Simulation summary

crystal  symmetry  functional  reciprocal screening length [Å⁻¹]
BaWS4  I41/a  a fit to the RPA's screening (on r2SCAN's bands)  1.21
B2AsP  Pna21  a fit to the RPA's screening (on r2SCAN's bands)  1.38
ordered In0.75Ga0.25N  #31  a fit to the RPA's screening (on r2SCAN's bands)  1.32
TlAlO2  #155  a fit to the RPA's screening (on r2SCAN's bands)  1.28
SrTaF7  P21/m  a fit to the RPA's screening (on r2SCAN's bands)  1.45